Simulation summary

ordered Sc0.5Ga0.5N in P3m1, at 6 GPa
functional: PET-MAD-S 1.6 (machine-learned potential)
volume: 12.4 Å^3/atom

RbKHfCl6 in I-4
functional: DFT (PBEsol)
min. optical phonon freq. at Γ (imag. as negative): 21.79 cm-1
orientationally averaged electronic relative permittivity ε_r,∞: 2.948
long-wavelength refractive index n_∞ averaged over polarisation directions: 1.717
birefringence (n_e − n_o): -0.002

NbWSe5 in P2_1/m
functional: rev-vdW-DF2
volume: 21.7 Å^3/atom

La2VAlO6 in P4/mmm
functional: DFT (PBEsol)
density of states within about 0.2 eV of the Fermi energy: 0.203 states/eV per atom
spin polarization around the Fermi energy: 99.90 %
G_Hill: 111.3 GPa
isotropic Young's modulus in the Voigt–Reuss–Hill (VRH) scheme: 282.9 GPa
elastic stiffness c11: 346.9 GPa
elastic stiffness c12: 132.7 GPa

Cs2LiAlH6 in Fm-3m
functional: DFT (PBEsol)
electron effective mass m*: 0.44 m0

In2SnC in P63/mmc
functional: DFT (LDA)
E_form: 0.63 eV atom⁻¹

NbSn4S6Se4 in P3m1
functional: rMS-RPBEl
density of states within about 0.4 eV of the Fermi energy: 0.168 states/eV per atom

TaNb2Mo3 in I4/mmm, I4/mmm atomic arrangement with 56% mixed pairs
functional: hybrid DFT (HSE06)
remark: doubtful: it includes the strain energy of another functional's geometry
ΔE relative to the P4/mmm configuration: 0.386 meV atom⁻¹